Simulation summary

Q: What does r2SCAN+rVV10 give for Ba4P2S (space group Pnma)?
A: The compression modulus is 33 GPa.